Au₂CuSn (R3m, no. 160) by PET-MAD-S 1.6 (machine-learned potential) → bulk modulus B_0 88 GPa
Sc3Zn2Ga (P4/mmm) by PBEsol → average DOS within approximately ±0.4 eV of the Fermi level 0.728 states/eV per atom